First-principles data

At the r²SCAN level, MgFe2ScN3 [Cm] shows a calculated density of 4.71 g/cm³ and an atomization energy per atom of 4.93 eV atom⁻¹. At the r2SCAN+U level, orthorhombic BaPbCr$_2$O$_5$ [Pnma, orthorhombic] shows a calculated density of 7.48 g/cm³ and a decomposition energy (negative if stable) of 56 meV per atom. At the r2SCAN+rVV10 level, orthorhombic PtSnS$_2$ [Cmcm, orthorhombic] shows a calculated density of 7.34 g/cm³, a decomposition energy (negative if stable) of 216 meV per atom, an atomization energy per atom of 4.31 eV atom⁻¹ and a DOS at E$_F$ of 0.25 per eV per atom. At the r²SCAN level, rhombohedral Ni$_2$CuSi$_4$ [R$\bar{3}$m, rhombohedral] shows a calculated density of 5.28 g/cm³, a decomposition energy (negative if stable) of 30 meV per atom, an atomization energy per atom of 4.83 eV atom⁻¹ and a DOS at E$_F$ of 0.24 per eV per atom. According to r2SCAN+rVV10, Sn2PO4 [C2] has a calculated density of 4.58 g/cm³, a decomposition energy (negative if stable) of 115 meV per atom and an atomization energy per atom of 4.89 eV atom⁻¹. At the r²SCAN level, triclinic Au$_3$AlO$_4$ [P$\bar{1}$, triclinic] shows a calculated density of 10.95 g/cm³, a decomposition energy (negative if stable) of 69 meV per atom and an atomization energy per atom of 4.19 eV atom⁻¹. According to r²SCAN, monoclinic MoCoPt$_2$ [C2/m, monoclinic] has a calculated density of 16.06 g/cm³, a decomposition energy (negative if stable) of 11 meV per atom, an atomization energy per atom of 5.71 eV atom⁻¹ and a DOS at E$_F$ of 0.68 per eV per atom. At the r²SCAN level, monoclinic BaCoGaN$_2$ [C2/c, monoclinic] shows a calculated density of 6.13 g/cm³, a decomposition energy (negative if stable) of 178 meV per atom and an atomization energy per atom of 4.25 eV atom⁻¹. At the r²SCAN level, orthorhombic AgAlTi$_2$O$_6$ [Pbam, orthorhombic] shows a calculated density of 4.60 g/cm³, a decomposition energy (negative if stable) of 96 meV per atom and an atomization energy per atom of 6.06 eV atom⁻¹. According to r2SCAN+U+rVV10, monoclinic Bi$_2$Co$_2$O$_5$ [Pc, monoclinic] has a calculated density of 7.80 g/cm³ and a decomposition energy (negative if stable) of 80 meV per atom. According to r2SCAN+rVV10, tetragonal Ag$_2$PbCdTe$_4$ [I$\bar{4}$, tetragonal] has a calculated density of 6.36 g/cm³, a decomposition energy (negative if stable) of 111 meV per atom, an atomization energy per atom of 2.77 eV atom⁻¹ and a DOS at E$_F$ of 0.12 per eV per atom. At the r²SCAN level, monoclinic ordered Ba$_{0.4}$Ca$_{0.6}$O [C2/m, monoclinic] shows a calculated density of 4.69 g/cm³, a decomposition energy (negative if stable) of 60 meV per atom and an atomization energy per atom of 5.43 eV atom⁻¹. At the r²SCAN level, monoclinic CuIrO$_4$ [P2$_1$/c, monoclinic] shows a calculated density of 8.69 g/cm³, an atomization energy per atom of 4.45 eV atom⁻¹ and a DOS at E$_F$ of 0.321 per eV per atom. According to r²SCAN, rhombohedral Li$_4$O$_3$ [R3m, rhombohedral] has a calculated density of 2.20 g/cm³, a decomposition energy (negative if stable) of 22 meV per atom, an atomization energy per atom of 3.82 eV atom⁻¹ and a DOS at E$_F$ of 0.08 per eV per atom. According to r²SCAN, triclinic BaLa$_5$Ga$_3$ [P1, triclinic] has a calculated density of 5.70 g/cm³, a decomposition energy (negative if stable) of 23 meV per atom, an atomization energy per atom of 3.83 eV atom⁻¹ and a DOS at E$_F$ of 0.81 per eV per atom. At the r2SCAN+D4 level, orthorhombic As$_2$Se$_3$ [Pnma, orthorhombic] shows a calculated density of 5.10 g/cm³ and a decomposition energy (negative if stable) of 37 meV per atom. In the lab, As2Se3 (amorphous) shows a density of 4.55 g/cm³. At the r²SCAN level, triclinic CuFe$_5$N$_4$ [P1, triclinic] shows a calculated density of 6.24 g/cm³, a decomposition energy (negative if stable) of 185 meV per atom and an atomization energy per atom of 4.58 eV atom⁻¹. At the r²SCAN level, orthorhombic AuGeNbO$_5$ [Pbca, orthorhombic] shows a calculated density of 8.02 g/cm³, a decomposition energy (negative if stable) of 87 meV per atom and an atomization energy per atom of 5.37 eV atom⁻¹. According to r²SCAN, trigonal CaIn$_3$Ge$_4$ [P3m1, trigonal] has a calculated density of 5.59 g/cm³, a decomposition energy (negative if stable) of 34 meV per atom, an atomization energy per atom of 3.30 eV atom⁻¹ and a DOS at E$_F$ of 0.19 per eV per atom. According to r2SCAN+rVV10, rhombohedral Hg$_4$InSbSe$_4$ [R3m, rhombohedral] has a calculated density of 7.46 g/cm³, a decomposition energy (negative if stable) of 81 meV per atom, an atomization energy per atom of 2.14 eV atom⁻¹ and a DOS at E$_F$ of 0.05 per eV per atom. According to r2SCAN+rVV10, tetragonal Bi$_2$CoTe$_5$ [I4/mmm, tetragonal] has a calculated density of 7.64 g/cm³, a decomposition energy (negative if stable) of 245 meV per atom, an atomization energy per atom of 2.82 eV atom⁻¹ and a DOS at E$_F$ of 0.52 per eV per atom. According to r²SCAN, tetragonal CoGa$_4$Al [I4/mcm, tetragonal] has a calculated density of 6.59 g/cm³, a decomposition energy (negative if stable) of 39 meV per atom, an atomization energy per atom of 3.42 eV atom⁻¹ and a DOS at E$_F$ of 0.36 per eV per atom. According to r2SCAN+rVV10, monoclinic NiPtS$_2$ [Pm, monoclinic] has a calculated density of 8.41 g/cm³ and an atomization energy per atom of 4.79 eV atom⁻¹. According to r2SCAN+U, tetragonal Cu$_2$Ni$_5$O$_8$ [P4/mnc, tetragonal] has a calculated density of 6.29 g/cm³ and a decomposition energy (negative if stable) of 27 meV per atom. At the r2SCAN+rVV10 level, rhombohedral Y$_3$AlSb$_4$ [R3m, rhombohedral] shows a calculated density of 5.46 g/cm³, a decomposition energy (negative if stable) of 150 meV per atom, an atomization energy per atom of 4.46 eV atom⁻¹ and a DOS at E$_F$ of 0.26 per eV per atom. At the r²SCAN level, monoclinic Cs$_2$Ag$_2$SiF$_{12}$ [C2/m, monoclinic] shows a calculated density of 4.04 g/cm³, a decomposition energy (negative if stable) of 11 meV per atom and an atomization energy per atom of 3.64 eV atom⁻¹. At the r²SCAN level, tetragonal Hf$_4$CoPd$_5$Sn$_4$ [P$\bar{4}$2m, tetragonal] shows a calculated density of 11.15 g/cm³, a decomposition energy (negative if stable) of 89 meV per atom, an atomization energy per atom of 5.18 eV atom⁻¹ and a DOS at E$_F$ of 0.19 per eV per atom. At the r²SCAN level, NiPd5In2 [P4/nmm] shows a calculated density of 11.03 g/cm³, a decomposition energy (negative if stable) of 59 meV per atom, an atomization energy per atom of 4.15 eV atom⁻¹ and a DOS at E$_F$ of 0.37 per eV per atom. According to r2SCAN+U, monoclinic Cu$_3$WO$_5$ [Cm, monoclinic] has a calculated density of 6.55 g/cm³, a decomposition energy (negative if stable) of 47 meV per atom and a DOS at E$_F$ of 0.07 per eV per atom. According to r²SCAN, rhombohedral ordered Hg$_{0.5}$Zn$_{0.5}$O [R$\bar{3}$m, rhombohedral] has a calculated density of 9.20 g/cm³, a decomposition energy (negative if stable) of 58 meV per atom and an atomization energy per atom of 2.87 eV atom⁻¹. At the r2SCAN+rVV10 level, orthorhombic CrHfO$_5$ [C222$_1$, orthorhombic] shows a calculated density of 5.91 g/cm³, a decomposition energy (negative if stable) of 19 meV per atom and an atomization energy per atom of 6.13 eV atom⁻¹. At the r²SCAN level, tetragonal ThGaSi [I4$_1$md, tetragonal] shows a calculated density of 8.53 g/cm³, a decomposition energy (negative if stable) of 37 meV per atom, an atomization energy per atom of 5.13 eV atom⁻¹ and a DOS at E$_F$ of 0.66 per eV per atom.